Computed values

crystal  system  method  remark  Re character of the CBM [%]  conduction band edge spin splitting (minority minus majority) [eV]
rhenium-doped In2O3 (Ia-3) containing 9.5×10²⁰ cm⁻³ of substitutional Re_In (3.12% of that sublattice)  dopants: neutral and periodic, site neighbors: 6 O, lattice: undoped r2SCAN, site symmetry: -3, SOC: off  DFT (r2SCAN)  not checked against measurements  4.3  -0.017